Task: estimate the HSE06 hybrid DFT result for monoclinic Y$_6$BiSb$_5$ in C2/m, No. 12.
Answer: calculated E$_{gap}$ 0.00 eV

Task: estimate the HSE06 hybrid DFT result for orthorhombic Na$_3$LiI$_4$ in Cmmm, No. 65.
Answer: calculated E$_{gap}$ 4.85 eV

Q: What does r2SCAN meta-GGA give for orthorhombic HfZr$_3$Ni$_2$ in Fmm2, No. 42?
A: The calculated E$_{gap}$ is 0.00 eV.

Task: estimate the HSE06 hybrid DFT result for cubic PbNpF$_6$ in Fm$\bar{3}$m, No. 225.
Answer: calculated E$_{gap}$ 4.25 eV

Q: What does r2SCAN meta-GGA give for tetragonal Pt$_9$Zn$_2$In in P4/mmm, No. 123?
A: The calculated E$_{gap}$ is 0.00 eV.

Q: What does HSE06 hybrid DFT give for PdAuF6 in P-1?
A: The calculated E$_{gap}$ is 1.71 eV.

Task: estimate the r2SCAN meta-GGA result for tetragonal WRh$_5$Zn$_4$ in P4/mmm, No. 123.
Answer: calculated E$_{gap}$ 0.00 eV

Q: What does r2SCAN+rVV10 give for triclinic C$_{20}$H$_{20}$N$_4$ in P$\bar{1}$, No. 2?
A: The calculated E$_{gap}$ is 2.76 eV.

Q: What does r2SCAN meta-GGA give for orthorhombic Nb$_3$ZnC in Cmcm, No. 63?
A: The calculated E$_{gap}$ is 0.00 eV.

Task: estimate the HSE06 hybrid DFT result for orthorhombic thallium trichlorostannate in Cmcm, No. 63.
Answer: calculated E$_{gap}$ 2.59 eV

Task: estimate the r2SCAN meta-GGA result for tetragonal RbAuC$_2$ in P4/mmm, No. 123.
Answer: calculated E$_{gap}$ 2.23 eV

Task: estimate the r2SCAN meta-GGA result for orthorhombic NaAtO$_3$ in Pnma, No. 62.
Answer: calculated E$_{gap}$ 3.85 eV

Q: What does HSE06 hybrid DFT give for orthorhombic Rb$_2$AgBrCl$_3$ in Amm2, No. 38?
A: The calculated E$_{gap}$ is 1.53 eV.

Q: What does HSE06 hybrid DFT give for cubic ZrFeCoGa in F$\bar{4}$3m, No. 216?
A: The calculated E$_{gap}$ is 0.00 eV.

Q: What does r2SCAN meta-GGA give for tetragonal Nb$_2$Rh$_2$GaSb in I$\bar{4}$2d, No. 122?
A: The calculated E$_{gap}$ is 0.51 eV.

Task: estimate the r2SCAN+rVV10 result for CsRbHfTe3 in C2/c.
Answer: calculated E$_{gap}$ 1.36 eV

Task: estimate the HSE06 hybrid DFT result for monoclinic C$_{15}$H$_{18}$ClNO in P2$_1$, No. 4.
Answer: calculated E$_{gap}$ 5.25 eV

Q: What does HSE06 hybrid DFT give for monoclinic U(C$_2$O$_4$)$_2$·2H$_2$O in C2/c, No. 15?
A: The calculated E$_{gap}$ is 3.17 eV.

Q: What does HSE06 hybrid DFT give for Ba2AcNpO6 in P21/c?
A: The calculated E$_{gap}$ is 3.20 eV.

Q: What does HSE06 hybrid DFT give for orthorhombic SrMnOS in Pnma, No. 62?
A: The calculated E$_{gap}$ is 3.62 eV.

Task: estimate the r2SCAN+rVV10 result for triclinic C$_{17}$H$_{23}$NO$_4$ in P1, No. 1.
Answer: calculated E$_{gap}$ 4.14 eV

Q: What does HSE06 hybrid DFT give for rhombohedral GdTlPo$_2$ in R$\bar{3}$m, No. 166?
A: The calculated E$_{gap}$ is 0.80 eV.

Task: estimate the r2SCAN+rVV10 result for hexagonal Ba$_2$PdAgSb$_2$ in P$\bar{6}$m2, No. 187.
Answer: calculated E$_{gap}$ 0.00 eV

Task: estimate the HSE06 hybrid DFT result for orthorhombic Pb$_2$Pa$_2$S$_7$ in Imm2, No. 44.
Answer: calculated E$_{gap}$ 1.36 eV